DFT results

According to r²SCAN, rutile GeO₂ (P42/mnm) with W/(W+Ge) = 6.25% (2.2×10²¹ cm⁻³) (periodic neutral dopants, r2SCAN lattice of the undoped material, dopant site symmetry mmm, SOC not included) (remark: not checked against measurements; another form is close in energy, and other methods may prefer it; dopant states pin the Fermi level, so the carrier count is an estimate) has a spin magnetic moment per dopant atom of 1.96 μB, a W local moment of 1.47 μB and a magnetization on the sites adjacent to W of 0.05 μB.